Calculated properties

formula & system & theory & result \\
\hline
exit-channel complex of the gas-phase TiCl4 + Zn(C2H5)2 → Ti(C2H5)Cl3 + Zn(C2H5)Cl ligand exchange & S = 0 & ωB97X-D3(BJ) & Mayer bond order of the additional Cl–Zn bond between the two reactants 0.51; Hirshfeld group charge Q of the atoms originating from the first reactant -0.30 e \\
the product complex of the gas-phase ligand exchange NbCl5 + Zn(C2H5)2 → Nb(C2H5)Cl4 + Zn(C2H5)Cl & singlet & ωB97X-D3(BJ) & Mayer BO (Cl-Zn, longer additional reactant–reactant bond) 0.31; Hirshfeld group charge Q of the atoms originating from the first reactant -0.12 e \\